Relaxed structures from a DFT study of these cases:
- interstitial C in TiAlN2 (I41/amd)
- a neutral Al vacancy in TiAlN2 (I41/amd); reconstructed, with one Ti atom moved from its own site to a site of Al
- C trapped at a vacancy of Al in TiAlN2 (I41/amd); C next to 1 N, host N displaced off the lattice sites
- a neutral N vacancy in TiAlN2 (I41/amd)
- C trapped at a vacancy of N in TiAlN2 (I41/amd)
- a neutral Ti vacancy in TiAlN2 (I41/amd); reconstructed, with one Al atom moved from its own site to a site of Ti
- C trapped at a vacancy of Ti in TiAlN2 (I41/amd); C next to 1 N, one Al atom moved from its own site to a site of Ti, host N displaced off the lattice sites
- C migration by the interstitial mechanism in TiAlN2 (I41/amd); at rest C takes a site of N and pushes that atom out

They can include metastable forms, forms that only their symmetry keeps from distorting, and reference structures, such as a clean host or a free molecule. Many lattices were held, and may come from another functional. Learned potentials proposed many of the starting structures, and made any amorphous part.

A supercell (32 Al, 1 C, 64 N and 32 Ti atoms), relaxed in r2SCAN:
129
Lattice="-8.3154 -8.3154 0 8.3154 -8.3154 0 0 8.3154 8.3222" pbc="T T T"
Ti 0 -8.312 0.024
Ti -4.157 -4.161 0.021
Ti 4.158 -4.161 0.021
Al -2.075 -2.073 0.006
Al 2.076 -2.073 0.006
N 0.001 -2.007 0.015
Ti 0.001 0.023 0.026
N -2.09 -12.473 0.098
N 2.092 -12.473 0.098
N -6.231 -8.305 0.105
N -2.074 -8.312 0.104
N 2.075 -8.312 0.104
N 6.232 -8.305 0.105
N -2.094 -4.154 0.135
N 2.095 -4.154 0.135
Ti 0.001 -4.138 0.166
N -2.077 -10.39 1.974
Ti 0.001 -10.359 2.039
N 2.078 -10.39 1.974
N -6.236 -6.241 1.97
N -2.08 -6.238 1.985
N 2.081 -6.238 1.985
N 6.237 -6.241 1.97
N -2.086 -2.079 1.994
N 2.087 -2.079 1.994
Al -2.09 -12.474 2.066
N 0.001 -12.471 2.112
Al -6.214 -8.33 2.078
Al -2.092 -8.308 2.081
Al 2.093 -8.308 2.081
Al 6.215 -8.33 2.078
Ti -4.154 -6.233 2.073
Ti 0.001 -6.24 2.087
Ti 4.155 -6.233 2.073
Al -6.224 -4.159 2.066
Al -2.103 -4.157 2.11
Al 2.104 -4.157 2.11
Ti -4.161 -2.084 2.08
Ti 0.001 -2.075 2.114
Ti 4.163 -2.084 2.08
Ti 0.001 2.043 2.061
N -4.15 -8.316 2.179
N 0.001 -8.309 2.183
N 4.152 -8.316 2.179
N -4.157 -4.158 2.185
N 4.158 -4.158 2.185
N 0.001 -0.029 2.151
N 0.001 -4.154 2.263
Al 0.001 -12.372 3.963
N -6.224 -4.156 4.03
N 6.225 -4.156 4.03
N -2.079 -8.311 4.06
N 2.08 -8.311 4.06
N -2.102 -4.161 4.075
N 2.103 -4.161 4.075
Al 0.001 -0.071 4.136
N -2.106 -0.025 4.053
N 2.107 -0.025 4.053
N 0.001 1.841 4.125
Ti -2.047 2.053 4.142
Ti 2.049 2.053 4.142
N 0.001 -10.376 4.239
Al -4.16 -8.312 4.158
Al 0.001 -8.297 4.151
Al 4.161 -8.312 4.158
Ti -2.087 -6.233 4.173
Ti 2.088 -6.233 4.173
Al -4.184 -4.165 4.173
Al 0.001 -4.163 4.186
Al 4.186 -4.165 4.173
Ti -6.231 -2.071 4.172
Ti -2.1 -2.088 4.177
Ti 2.101 -2.088 4.177
Ti 6.232 -2.071 4.171
N -4.168 -6.237 4.26
N 0.001 -6.237 4.273
N 4.169 -6.237 4.259
N -4.165 -2.078 4.263
N 0.001 -2.083 4.279
N 4.166 -2.078 4.263
N 0 3.612 5.638
N 0.001 -8.278 6.143
N 0.001 -4.159 6.134
N 0.001 -0.054 6.147
N -4.151 0.008 6.138
N 4.152 0.008 6.138
Al 0.001 -6.244 6.239
Ti -2.067 -4.156 6.243
Ti 2.069 -4.157 6.244
N -4.19 -4.15 6.158
N 4.191 -4.15 6.158
Al 0.001 -2.07 6.249
Ti -6.189 0.014 6.241
Ti -2.113 -0.015 6.237
Ti 2.114 -0.015 6.237
Ti 6.191 0.014 6.241
Al 0.001 1.877 6.198
Al -4.126 2.106 6.241
Al 4.127 2.106 6.241
Ti -1.973 4.163 6.228
Ti 1.974 4.163 6.228
Al 0.001 -10.19 6.262
N -2.09 -6.228 6.345
N 2.091 -6.228 6.345
Al -4.176 -2.099 6.251
N -2.089 -2.085 6.35
N 2.09 -2.085 6.35
Al 4.177 -2.099 6.251
N -2.098 2.051 6.337
N 2.099 2.051 6.337
N -6.181 -2.025 6.35
N 6.183 -2.025 6.35
C 0.001 4.597 6.574
N 0.001 -6.23 8.206
N -4.153 -2.075 8.233
N 0.001 -2.077 8.213
N 4.154 -2.075 8.233
N -4.152 2.081 8.223
N 0.001 2.092 8.215
N 4.153 2.081 8.223
Ti 0.001 -4.159 8.298
Al -2.088 -2.076 8.32
Al 2.089 -2.076 8.32
Ti -4.15 0.007 8.316
Ti 4.151 0.007 8.316
Al -6.225 2.078 8.316
Al -2.062 2.089 8.314
Al 2.063 2.089 8.314
Al 6.226 2.078 8.316

A supercell (32 Al, 1 C, 64 N and 32 Ti atoms), relaxed in r2SCAN:
129
Lattice="-8.3154 -8.3154 0 8.3154 -8.3154 0 0 8.3154 8.3222" pbc="T T T"
Al -2.101 -10.404 0
Al 2.102 -10.404 0
Ti 0.001 -8.354 0.029
Ti -4.163 -8.316 0.005
Ti 4.164 -8.317 0.005
Al -2.09 -6.24 0.017
Al 2.092 -6.24 0.017
Ti -4.155 -4.161 0.011
Ti 4.156 -4.161 0.011
Ti 0.001 -4.132 0.001
Ti 0.001 0.005 0.005
N -2.089 -12.471 0.086
N 2.09 -12.471 0.086
N -6.236 -8.315 0.097
N -2.081 -8.323 0.113
N 2.082 -8.323 0.113
N 6.237 -8.315 0.097
N -2.079 -4.156 0.104
N 2.08 -4.156 0.104
Ti 0.001 -14.524 1.888
N -2.084 -10.385 1.974
Ti 0.001 -10.366 2.048
N 2.085 -10.385 1.974
N -6.23 -6.23 1.952
N -2.09 -6.238 1.986
N 2.091 -6.238 1.986
N 6.231 -6.229 1.952
N -2.074 -2.074 1.978
N 2.075 -2.075 1.978
Al -2.073 -12.466 2.075
Al 2.074 -12.466 2.074
N 0.001 -12.404 2.067
Al -2.095 -8.317 2.086
Al 2.096 -8.317 2.086
Ti -4.154 -6.236 2.063
Ti 0 -6.244 2.115
Ti 4.155 -6.236 2.063
Al -2.078 -4.155 2.083
Al 2.079 -4.155 2.083
Ti -4.147 -2.077 2.082
Ti 0.001 -2.065 2.07
Ti 4.148 -2.077 2.082
Al -2.068 0.014 2.089
Al 2.069 0.014 2.089
N -4.164 -8.313 2.18
N 0.001 -8.304 2.195
N 4.165 -8.313 2.18
N -4.149 -4.156 2.171
N 0.001 -4.153 2.189
N 4.151 -4.156 2.171
N 0.001 0.018 2.192
N 0 2.58 3.768
N -6.184 -4.114 4.045
N 6.186 -4.115 4.045
N -2.092 -8.308 4.059
N 2.093 -8.308 4.059
N -2.089 -4.163 4.055
N 2.09 -4.163 4.055
N -2.099 -0.03 4.069
N 2.1 -0.03 4.069
Al 0.001 -12.268 4.152
N 0.001 -10.34 4.236
Al 0 -8.324 4.165
N -4.204 -6.234 4.249
Ti -2.073 -6.236 4.162
Ti 2.074 -6.236 4.161
N 4.205 -6.234 4.25
Al -4.179 -4.176 4.158
Al 4.18 -4.177 4.158
Al 0.001 -4.149 4.157
Ti -6.197 -2.063 4.159
Ti -2.11 -2.092 4.165
Ti 2.111 -2.092 4.165
Ti 6.198 -2.063 4.159
Al 0.001 -0.181 4.197
Al -4.129 0.021 4.163
Al 4.13 0.021 4.163
Ti -1.977 2.078 4.201
Ti 1.978 2.078 4.201
N 0 -6.24 4.27
N -4.154 -2.074 4.262
N 0.001 -2.12 4.262
N 4.155 -2.074 4.262
N 0.001 1.588 4.707
N 0 -8.322 6.134
N -4.153 -4.16 6.143
N 0.001 -4.159 6.119
N 4.154 -4.16 6.143
N -4.153 -0.004 6.144
N 4.154 -0.003 6.144
Al 0.001 -6.248 6.218
Ti -2.085 -4.165 6.229
Ti 2.086 -4.165 6.229
Al -4.163 -2.091 6.245
Al 4.164 -2.091 6.245
Ti -6.224 0 6.23
Ti 6.225 0 6.23
Al -4.135 2.082 6.236
Al 4.136 2.082 6.236
Ti -2.045 4.153 6.224
C 0.001 4.157 6.179
Ti 2.046 4.153 6.224
N -2.098 -6.239 6.33
N 2.099 -6.239 6.33
N -6.22 -2.068 6.34
N -2.099 -2.099 6.348
Al 0.001 -2.119 6.262
N 2.1 -2.099 6.348
N 6.221 -2.068 6.34
N 0.001 -0.166 6.253
Ti -2.072 -0.018 6.256
Ti 2.073 -0.018 6.256
Al 0.001 6.242 6.255
N -2.112 2.059 6.38
Al 0 2.123 6.442
N 2.113 2.059 6.38
N 0.001 -6.232 8.139
N -4.163 -2.081 8.225
N 0 -2.1 8.236
N 4.164 -2.081 8.225
N -4.163 2.077 8.226
N 4.164 2.077 8.226
N 0 6.249 8.24
Ti 0 -4.149 8.286
Al -6.23 -2.075 8.318
Al 6.232 -2.075 8.319
Al -6.207 2.079 8.294
N 0.001 2.065 8.307
Al 6.207 2.079 8.294

A supercell (32 Al, 1 C, 64 N and 32 Ti atoms), relaxed in r2SCAN:
129
Lattice="-8.3154 -8.3154 0 8.3154 -8.3154 0 0 8.3154 8.3222" pbc="T T T"
Ti 0 -8.356 0.039
N 0 -6.322 0.01
Al -2.069 -6.242 0.008
Al 2.069 -6.242 0.008
Ti -4.156 -4.16 0.018
Ti 4.156 -4.159 0.018
Ti 0 -0.049 0.018
N -2.09 -12.472 0.095
N 2.09 -12.472 0.095
N -6.23 -8.301 0.103
N -2.083 -8.328 0.107
N 2.084 -8.328 0.107
N 6.23 -8.301 0.103
N -2.097 -4.185 0.132
N 2.097 -4.185 0.132
Ti 0 -4.154 0.185
N -2.08 -10.39 1.968
Ti 0 -10.361 2.048
N 2.08 -10.39 1.968
N -6.237 -6.237 1.977
N -2.087 -6.242 1.998
N 2.087 -6.242 1.998
N 6.237 -6.237 1.977
N -2.093 -2.078 2.01
N 2.093 -2.078 2.01
Al -2.095 -12.472 2.06
N 0 -12.478 2.107
Al 2.095 -12.473 2.06
Ti -4.16 -10.395 2.072
Ti 4.16 -10.395 2.072
Al -6.225 -8.321 2.082
Al -2.102 -8.305 2.08
Al 2.102 -8.305 2.08
Al 6.226 -8.321 2.082
Ti 0 -6.253 2.115
Ti -4.163 -6.234 2.074
Ti 4.163 -6.234 2.074
Al -2.106 -4.156 2.108
Al 2.106 -4.156 2.108
Ti 0 -2.072 2.065
Ti 0 2.053 2.057
N -4.165 -8.313 2.181
N 0 -8.295 2.168
N 4.164 -8.313 2.182
N -4.156 -4.157 2.182
N 4.156 -4.158 2.182
N 0 0.001 2.184
N 0 -4.163 2.255
Al 0 -12.515 3.958
N -6.224 -4.151 4.024
N 6.224 -4.151 4.023
Ti -2.065 -10.374 4.147
Ti 2.065 -10.374 4.147
N -2.102 -8.296 4.055
Al 0 -8.274 4.144
N 2.102 -8.296 4.055
N -2.101 -4.157 4.074
N 2.101 -4.157 4.074
N -2.075 0 4.063
N 2.075 0.001 4.063
N 0 -10.226 4.153
Al -4.16 -8.309 4.158
Al 4.161 -8.309 4.158
Ti -2.092 -6.228 4.175
Ti 2.092 -6.228 4.175
Al -4.182 -4.157 4.168
Al 0 -4.15 4.182
Al 4.181 -4.157 4.168
Ti -2.092 -2.083 4.186
Ti 2.092 -2.083 4.185
Al 0 -0.025 4.153
Ti -2.072 2.082 4.175
Ti 2.072 2.082 4.175
N -4.168 -6.235 4.262
N 0 -6.232 4.277
N 4.168 -6.235 4.262
N -4.16 -2.077 4.256
N 0 -2.079 4.276
N 4.16 -2.076 4.256
N 0 2.083 4.264
N 0 4.641 5.681
N 0 -8.263 6.134
N 0 -4.158 6.135
N -4.158 -0.001 6.138
N 0 -0.041 6.146
N 4.158 -0.001 6.138
Al 0 -10.215 6.217
N -4.205 -4.163 6.152
Ti -2.075 -4.158 6.239
Ti 2.075 -4.158 6.239
N 4.205 -4.163 6.152
Al -4.186 -2.101 6.242
Al 0 -2.076 6.241
Al 4.186 -2.101 6.242
Ti -6.201 0.009 6.235
Ti -2.12 -0.018 6.242
Ti 2.12 -0.017 6.242
Ti 6.202 0.009 6.235
Al -4.133 2.099 6.25
Ti -1.978 4.17 6.214
Ti 1.978 4.171 6.214
N -2.093 -6.231 6.345
Al 0 -6.249 6.251
N 2.093 -6.231 6.345
N -2.094 -2.087 6.347
N 2.094 -2.087 6.347
N -6.194 -2.047 6.318
N 6.194 -2.047 6.318
Al 0 1.872 6.272
N -2.114 2.036 6.349
N 2.114 2.036 6.349
Al 4.133 2.099 6.25
N 0.001 3.653 6.625
N 0 -6.231 8.218
N -4.168 -2.082 8.225
N 0 -2.092 8.201
N 4.168 -2.082 8.225
N -4.159 2.076 8.23
N 4.159 2.076 8.23
C 0 6.211 8.249
Ti 0 -4.148 8.297
Al -2.097 -2.08 8.318
Al 2.097 -2.08 8.317
Ti -4.166 -0.001 8.319
Ti 4.166 -0.001 8.319
Al -6.24 2.07 8.318
Al 6.24 2.071 8.318
Al -2.059 6.226 8.319
Al 2.058 6.226 8.319

A supercell (31 Al, 1 C, 64 N and 32 Ti atoms), relaxed in r2SCAN:
128
Lattice="-8.3154 -8.3154 0 8.3154 -8.3154 0 0 8.3154 8.3222" pbc="T T T"
Ti -4.167 -12.455 0.002
Ti 0.009 -12.454 0.002
Al 2.087 -10.395 0.005
Ti 4.219 -8.356 0.005
Ti 8.253 -8.356 0.005
Ti -4.17 -8.336 0.001
Ti 0.012 -8.336 0.001
Ti -4.084 -4.104 0.017
Ti -0.075 -4.104 0.017
Al 2.069 -2.079 0.005
N -2.079 -12.456 0.086
N 2.084 -12.482 0.089
N -6.24 -8.306 0.089
N -2.079 -8.335 0.087
N 2.082 -8.306 0.089
N 6.236 -8.09 0.074
N -2.079 -4.403 0.058
N 2.073 -4.167 0.089
C -2.08 -2.677 1.916
N -2.079 -10.394 1.96
N 2.094 -10.397 2
Al 6.236 -7.999 2.044
N -2.079 -6.353 2.003
N -6.24 -6.241 1.982
N 2.081 -6.241 1.982
N 6.236 -6.121 2.002
Ti -4.063 -2.078 2.033
Ti -0.095 -2.079 2.033
N 2.063 -2.082 2
Al -2.079 -12.459 2.077
Ti -4.155 -10.396 2.066
Ti -0.003 -10.396 2.065
Al -2.079 -8.33 2.079
Al 2.11 -8.337 2.073
Ti -4.214 -6.278 2.082
Ti 0.055 -6.278 2.083
Ti -8.262 -6.191 2.081
Ti 4.103 -6.191 2.081
Al -2.079 -4.474 2.062
Al -6.209 -4.137 2.074
Al 2.051 -4.137 2.074
N -2.079 -1.435 2.064
Al 2.047 -0.022 2.073
N 0.013 -12.461 2.183
N -4.173 -8.329 2.182
N 0.014 -8.329 2.182
N 4.108 -8.24 2.176
N -4.225 -4.243 2.181
N 0.066 -4.243 2.181
N 4.143 -4.145 2.183
N 0.049 0.076 2.176
Ti -2.079 -10.395 4.121
N -2.079 -8.331 4.078
N 2.08 -8.316 4.07
Al 4.162 -8.299 4.146
N -6.239 -4.158 4.072
Al -4.156 -4.171 4.144
N -2.079 -4.24 4.09
Al -0.003 -4.171 4.144
N 2.081 -4.158 4.072
N 6.236 -4.142 4.077
Ti -2.079 -2.078 4.137
Al -0.005 0.016 4.145
N 2.076 0 4.07
N -2.079 0.081 4.1
Al 0.004 -12.452 4.175
Al 0.003 -8.336 4.173
Ti -2.079 -6.282 4.191
Ti 2.079 -6.237 4.162
Ti 6.236 -6.188 4.191
Al 4.153 -4.137 4.175
Ti -6.241 -2.079 4.177
N -4.152 -2.078 4.238
N -0.007 -2.079 4.238
Ti 2.082 -2.079 4.177
Al 4.154 -0.021 4.173
Ti 2.077 2.078 4.162
N 0.01 -10.394 4.262
N -4.159 -6.259 4.27
N 0 -6.259 4.27
N 4.158 -6.214 4.271
N 4.147 -2.079 4.262
N -0.001 2.101 4.271
N -4.164 -4.154 6.132
N 0.005 -4.154 6.132
N -4.163 -0.003 6.134
N 0.004 -0.004 6.134
N -0.005 -8.325 6.158
Ti -6.239 -4.142 6.239
Ti -2.079 -4.134 6.209
Ti 2.081 -4.142 6.239
N 4.162 -4.147 6.161
Al -4.163 -2.079 6.226
Al 0.005 -2.079 6.226
N 6.236 -2.078 6.223
Ti -6.238 -0.014 6.238
Ti -2.079 -0.021 6.215
Ti 2.08 -0.014 6.238
N 4.161 -0.01 6.158
N -0.005 4.168 6.161
N -2.079 -6.222 6.314
Al 0.004 -6.239 6.252
N 2.079 -6.236 6.332
N -6.218 -2.079 6.327
N -2.079 -2.079 6.336
N 2.06 -2.079 6.327
Al 4.225 -2.078 6.298
Al 8.247 -2.078 6.298
Ti 6.236 -0.056 6.325
Al -4.163 2.084 6.255
N -2.079 2.06 6.311
Al 0.004 2.084 6.254
N 2.077 2.08 6.332
Al 4.152 2.076 6.252
Ti -2.079 4.211 6.32
N 0.02 -6.216 8.224
N -4.164 -2.079 8.211
N 0.005 -2.079 8.211
N 4.043 -2.072 8.245
N -4.179 2.06 8.227
N 0.02 2.06 8.227
N 4.136 2.099 8.224
N 0.114 6.244 8.245
Al -2.079 -6.162 8.289
Al 2.081 -6.234 8.311
Al -2.079 -2.08 8.31
Al -2.079 1.997 8.291
Al 2.075 2.081 8.31

A supercell (31 Al, 1 C, 64 N and 32 Ti atoms), relaxed in r2SCAN:
128
Lattice="-8.3154 -8.3154 0 8.3154 -8.3154 0 0 8.3154 8.3222" pbc="T T T"
Al 2.074 -14.546 0.005
Ti 0 -12.469 0.034
Ti 4.187 -12.402 0.009
Al 2.136 -10.4 0.048
Ti 4.189 -8.393 0.021
Ti -4.165 -8.33 0.017
Al -2.102 -6.243 0.005
Al 2.1 -6.242 0.008
Al 6.24 -6.244 0.004
Ti -0.045 -4.147 0.033
Ti -2.113 -2.099 0.028
N 0.067 -2.143 0.011
Al 2.078 -2.087 0.003
N -2.077 -12.47 0.097
N 2.073 -12.471 0.095
N -6.216 -8.318 0.121
N -2.094 -8.318 0.088
N 2.091 -8.317 0.095
N 6.221 -8.25 0.136
N -2.085 -4.241 0.12
N 2.09 -4.166 0.089
Ti -0.033 -0.05 0.171
N -2.089 -10.397 1.975
Ti -0.022 -10.433 2.007
N 1.996 -10.4 2.016
N -2.079 -6.262 1.986
N -6.237 -6.249 1.995
N 2.077 -6.208 1.981
N 6.235 -6.204 2
N 2.096 -2.078 1.995
Ti -0.003 -14.54 2.085
Ti -4.16 -10.387 2.07
Al 2.202 -8.426 2.059
Al -6.221 -8.306 2.101
Al -2.087 -8.317 2.067
N -0.02 -8.314 2.102
N 4.16 -8.232 2.134
Ti -4.16 -6.263 2.094
Ti -0.003 -6.205 2.065
Ti 4.163 -6.207 2.098
N -4.162 -4.239 2.139
Al 6.224 -4.159 2.082
Al -6.12 -4.063 2.071
N 0.014 -4.128 2.139
Al 2.092 -4.149 2.067
Al -2.207 -4.048 2.094
N -2.025 -2.077 2.09
Ti 0.022 -2.081 2.098
Al -2.206 -0.099 2.112
N -0.018 -12.48 2.174
N -4.163 -8.323 2.183
N 4.16 -4.146 2.177
N 0.017 0.003 2.254
Al 0.018 -8.427 3.948
N -2.095 -8.317 4.037
N 2.103 -8.324 4.025
Al 0.004 -12.484 4.135
Al 4.133 -8.376 4.115
Ti -2.059 -6.21 4.126
Ti 2.057 -6.214 4.131
N -0.003 -5.997 4.113
N -6.226 -4.156 4.056
N 6.231 -4.162 4.067
Al -4.153 -4.085 4.098
N -2.112 -4.135 4.061
Al -0.012 -4.084 4.121
N 2.107 -4.13 4.058
Ti -6.182 -2.09 4.147
N -2.108 0.01 4.078
N 2.102 0.004 4.08
N 0.019 -10.413 4.214
Al -4.134 -8.306 4.173
Ti -6.219 -6.231 4.164
Ti 6.22 -6.239 4.155
Al 4.156 -4.156 4.16
Ti -2.126 -2.065 4.174
Ti 2.102 -2.067 4.166
Ti 6.216 -2.083 4.184
Al -0.005 0.008 4.173
N -4.148 -6.242 4.255
N 4.146 -6.227 4.255
N -4.163 -2.076 4.329
N -0.014 -2.072 4.265
N 4.159 -2.077 4.252
N 0 2.084 4.266
N 0.009 -7.768 5.626
N -4.155 -4.181 6.138
N 4.149 -4.156 6.148
N 0 -4.106 6.145
N -0.003 0.007 6.132
N 0.005 4.127 6.142
Ti -1.973 -8.345 6.244
Ti 1.981 -8.306 6.228
Al -4.121 -6.258 6.245
Al -0.014 -6.036 6.204
Ti -6.175 -4.178 6.231
Ti -2.121 -4.127 6.238
Ti 2.105 -4.143 6.234
Al 0.01 -2.087 6.246
Al 4.145 -2.057 6.219
N -4.19 0.009 6.162
Ti -2.074 -0.012 6.239
Ti 2.061 0 6.249
N 4.185 -0.005 6.163
Al -4.181 2.052 6.246
Al -0.008 2.094 6.243
Al 0.043 6.036 6.238
N -2.098 -6.204 6.33
N 2.101 -6.2 6.333
Ti 6.194 -4.138 6.267
N -6.189 -2.132 6.335
N 2.062 -2.071 6.333
N 6.19 -2.119 6.26
Al -4.183 -2.049 6.258
N -2.09 2.074 6.335
N 2.089 2.068 6.34
N -2.081 -2.07 6.351
C 0.004 -8.752 6.564
N 0.005 -6.243 8.221
N -4.154 -2.08 8.224
N -0.008 -2.077 8.213
N 4.091 -2.076 8.159
N -4.17 2.082 8.242
N 0.009 2.069 8.215
N 4.155 2.071 8.242
Ti -4.147 -4.142 8.312
Al -2.087 -2.076 8.317
Ti 0.008 -0.004 8.306

A supercell (31 Al, 1 C, 64 N and 32 Ti atoms), relaxed in r2SCAN:
128
Lattice="-8.3154 -8.3154 0 8.3154 -8.3154 0 0 8.3154 8.3222" pbc="T T T"
Ti 0.013 -12.459 0.013
Ti 4.2 -12.415 0.008
Ti 4.218 -8.399 0.05
Ti 0.009 -8.329 0.012
Ti 8.268 -8.322 0.005
Al 2.104 -6.251 0.002
Ti -0.035 -4.155 0.009
Ti -2.096 -2.059 0.042
Al 2.055 -2.077 0.003
N -2.079 -12.457 0.091
N 2.087 -12.469 0.098
Al 2.141 -10.392 0.055
N -6.241 -8.315 0.088
N -2.08 -8.331 0.093
N 2.089 -8.321 0.097
N 6.241 -8.152 0.069
N -2.08 -4.309 0.064
N 2.08 -4.155 0.085
N -2.093 -10.392 1.979
Ti -0.011 -10.395 2.047
N 2.013 -10.393 2.021
N -2.077 -6.348 1.996
N -6.235 -6.25 1.981
N 2.078 -6.215 1.982
N 6.241 -6.138 1.999
N 2.068 -2.073 1.985
Al -2.076 -12.454 2.083
Ti -4.173 -10.39 2.054
Al 2.179 -8.411 2.076
Al -2.073 -8.333 2.083
Al 6.216 -8.044 2.094
Ti -4.225 -6.316 2.107
Ti 0.062 -6.273 2.077
Ti -8.258 -6.192 2.079
Ti 4.111 -6.174 2.113
Al -2.183 -4.475 2.088
N -4.152 -4.308 2.144
Al 2.046 -4.144 2.075
Al -6.109 -4.05 2.074
N -1.929 -2.736 2.059
Ti -0.045 -2.046 2.093
C -2.361 -1.542 2.106
Al 2.046 -0.012 2.075
N -0.005 -12.456 2.18
N -4.173 -8.343 2.187
N 0.001 -8.329 2.182
N 4.116 -8.132 2.151
N 0.065 -4.229 2.176
N 4.143 -4.127 2.182
N 0.029 0.078 2.183
N -2.082 -8.333 4.074
N 2.096 -8.319 4.061
N -6.213 -4.152 4.056
N -2.084 -4.243 4.125
Al -0.015 -4.189 4.143
N 2.073 -4.154 4.073
Al -4.139 -4.095 4.101
N 6.234 -4.139 4.071
Ti -2.085 -2.076 4.082
Al -4.131 -0.075 4.09
N 2.069 0.002 4.069
N -2.072 0.095 4.135
Al 0.024 -12.452 4.153
N 0.023 -10.395 4.244
Al 0.022 -8.335 4.156
Ti -2.092 -6.294 4.201
Ti -6.221 -6.231 4.155
Ti 2.095 -6.244 4.152
Ti 6.224 -6.181 4.193
Al 4.14 -4.135 4.167
Ti -6.172 -2.075 4.152
N -0.017 -2.071 4.249
Ti 2.051 -2.075 4.158
Ti 6.228 -2.077 4.18
Al -0.017 0.035 4.158
Al 4.143 -0.021 4.172
N -4.157 -6.277 4.272
N 0.003 -6.263 4.267
N 4.161 -6.195 4.27
N -4.159 -2.083 4.323
N 4.142 -2.077 4.259
N 0.005 2.109 4.269
N 0.009 -8.328 6.148
N -4.159 -4.178 6.139
N 0.002 -4.157 6.135
N -4.159 0.016 6.135
N 0.006 0.004 6.143
N 0.008 4.17 6.148
Al 0.012 -6.239 6.247
Ti -6.216 -4.154 6.232
N 4.154 -4.151 6.154
Ti -2.086 -4.148 6.24
Ti 2.07 -4.148 6.241
Al -8.29 -2.08 6.234
Al -4.149 -2.078 6.243
Al -0.003 -2.08 6.236
Al 4.126 -2.079 6.223
Ti -6.216 -0.006 6.227
Ti -2.083 -0.012 6.246
Ti 2.071 -0.011 6.243
N 4.153 -0.01 6.165
Al -4.167 2.073 6.245
Al 0.014 2.085 6.248
N -2.074 -6.229 6.328
N 2.077 -6.234 6.337
Ti 6.236 -4.127 6.268
N -6.236 -2.081 6.332
N -2.074 -2.075 6.335
N 2.053 -2.081 6.333
N 6.25 -2.079 6.27
Ti 6.237 -0.033 6.276
N -2.075 2.071 6.328
N 2.08 2.075 6.341
Al 4.148 2.074 6.253
N 0.015 -6.218 8.224
N -4.162 -2.08 8.208
N -0.004 -2.079 8.22
N 4.099 -2.092 8.155
N -4.17 2.068 8.231
N 0.015 2.064 8.226
N 4.151 2.085 8.238
N 0.062 6.232 8.228
Al -2.095 -6.184 8.308
Ti -4.163 -4.121 8.315
Al -2.072 -2.078 8.318
Ti -4.161 -0.032 8.319
Al -2.093 2.029 8.303
Al -6.223 2.085 8.32

A supercell (32 Al, 1 C, 63 N and 32 Ti atoms), relaxed in r2SCAN:
128
Lattice="-8.3154 -8.3154 0 8.3154 -8.3154 0 0 8.3154 8.3222" pbc="T T T"
Al 2.082 -14.543 0
Ti -4.15 -12.472 0.001
Ti -0.009 -12.473 0.001
Al 2.081 -10.402 0
Ti -4.162 -8.313 0.004
Ti 0.004 -8.313 0.003
Ti 4.153 -8.317 0.004
Al 2.075 -6.227 0
Ti -4.127 -4.157 0.009
Ti -0.033 -4.157 0.009
Al 2.075 -2.087 0
Ti 0.004 -0.001 0.003
N -2.079 -12.473 0.105
N 2.065 -12.473 0.101
N -6.237 -8.315 0.103
N -2.079 -8.312 0.099
N 2.079 -8.315 0.103
N 6.236 -8.318 0.099
C -2.079 -4.157 0.064
N 2.091 -4.157 0.101
N -2.079 -10.392 1.974
N 2.078 -10.392 1.981
N -2.079 -6.261 1.997
N -6.238 -6.238 1.981
N 2.079 -6.238 1.981
N 6.236 -6.238 1.974
N -2.079 -2.053 1.997
N 2.08 -2.076 1.981
Al -2.079 -12.473 2.079
Al 2.08 -12.472 2.078
Ti -4.157 -10.394 2.078
Ti -0.001 -10.393 2.078
Ti 4.16 -10.391 2.079
Al -2.079 -8.31 2.08
Al 2.078 -8.315 2.081
Ti -4.155 -6.239 2.079
Ti -0.003 -6.238 2.079
Ti 4.158 -6.236 2.078
Ti 8.314 -6.236 2.078
Al -2.08 -4.158 2.077
Al 2.077 -4.157 2.078
Ti -0.003 -2.077 2.079
Al -2.079 -0.005 2.08
Al 2.079 0 2.081
N -0.001 -12.473 2.183
N -4.16 -8.316 2.184
N 0.001 -8.316 2.184
N 4.155 -8.314 2.184
N -4.176 -4.157 2.192
N 0.017 -4.157 2.192
N 4.158 -4.157 2.183
N 0.002 0.001 2.184
N -2.079 -8.317 4.061
N 2.079 -8.315 4.06
N -6.243 -4.157 4.061
N -2.079 -4.157 4.055
N 2.084 -4.157 4.061
N 6.236 -4.157 4.054
N -2.079 0.003 4.061
N 2.079 0 4.06
Ti -2.079 -10.389 4.151
Al 0.003 -8.315 4.161
Al 4.154 -8.314 4.162
Ti -2.079 -6.236 4.167
Ti 2.081 -6.233 4.166
Ti 6.236 -6.241 4.151
Al -4.158 -4.157 4.159
Al -0.001 -4.157 4.159
Al 4.162 -4.157 4.161
Al 8.31 -4.157 4.161
Ti -6.239 -2.081 4.166
Ti -2.079 -2.079 4.167
Ti 2.081 -2.081 4.166
Al 0.003 0 4.161
Al 4.154 0 4.161
Ti 2.076 2.082 4.166
N 0 -10.393 4.263
N -4.159 -6.236 4.264
N 0.001 -6.236 4.265
N 4.157 -6.236 4.263
N -4.159 -2.079 4.264
N 0.001 -2.079 4.265
N 4.157 -2.078 4.263
N 0 2.079 4.263
N 0 -8.314 6.139
N -4.161 -4.157 6.138
N 0.002 -4.157 6.138
N 4.156 -4.157 6.142
N -4.158 0 6.139
N 0 -0.001 6.139
N 4.157 0.002 6.139
N 0.001 4.158 6.142
Ti -2.079 -8.312 6.239
Al 0.001 -6.237 6.243
Ti -6.234 -4.157 6.232
Ti -2.079 -4.157 6.238
Ti 2.076 -4.157 6.232
Al -4.16 -2.077 6.244
Al 0.001 -2.077 6.243
Al 4.16 -2.078 6.245
Al 8.312 -2.078 6.244
Ti -6.237 0.001 6.244
Ti -2.079 -0.002 6.238
Ti 2.078 0.001 6.243
Al -4.154 2.079 6.245
Al -0.004 2.079 6.245
Al 4.156 2.078 6.244
N -2.079 -6.235 6.346
N 2.076 -6.236 6.342
N -6.234 -2.078 6.342
N -2.079 -2.079 6.346
N 2.077 -2.078 6.342
N 6.237 -2.065 6.322
N -2.079 2.067 6.322
N 2.081 2.079 6.342
Ti -2.079 4.158 6.26
N -0.002 -6.236 8.219
N -4.157 -2.079 8.219
N -0.002 -2.079 8.219
N 4.139 -2.068 8.221
N -4.177 2.069 8.221
N 0.018 2.069 8.221
N 4.159 2.08 8.219
N 0.018 6.247 8.221
Al -2.079 -2.074 8.32
Al -2.079 2.089 8.319
Al 6.236 2.075 8.321
Al -2.079 6.227 8.318
